Task: estimate the PBEsol result for La2Pd2Si (Immm).
Answer: transverse speed of sound in a polycrystal 1.908 km/s and elastic Debye temperature 230.1 K

Task: estimate the HSE06+D3(BJ) result for NbVO5 (Pmn21).
Answer: transverse speed of sound in a polycrystal 3.369 km/s and elastic Debye temperature 480.6 K

Task: estimate the MACE-MPA-0 (machine-learned potential) result for Li2InAlSe2S2 (C2).
Answer: transverse speed of sound in a polycrystal 2.357 km/s and elastic Debye temperature 273.1 K

Q: What does EAM (force field) give for PdPt<sub>7</sub>Zr (Fmm2, orthorhombic)?
A: The transverse speed of sound in a polycrystal is 1.330 km/s and the elastic Debye temperature is 178.8 K.